Calculated properties

- CaEuFe4Si4 [Cmmm]: HSE (remark: doubtful) volume 17.1 Å³/atom
- YMn2PN(100) slab [Cmcm], film thickness 7.1 Å: HSE density of states within about 0.2 eV of the Fermi level 0.284 states/eV per atom, spin polarisation near the Fermi level 14.58 %, largest spin moment on one atom 3.648 μB
- Fe [Fm-3m], (111) surface, 7.9 Å film: r²SCAN density of states within about 0.2 eV of the Fermi level 0.991 states/eV per atom, spin polarisation near the Fermi level -68.45 %
- Ge2Si10H3, free-standing 2D crystal, fluorine replacing the outermost hydrogen: sX-LDA ionization energy 7.47 eV